First-principles data

formula, symmetry, expt., theory, result
211 MAX phase Nb2AlC, -, bulk modulus 165 GPa (sound velocities), r²SCAN+rVV10, bulk modulus B 189 GPa
Ca3Si2O7, Ima2, -, GW (G0W0 from r²SCAN), calculated band-gap energy 7.75 eV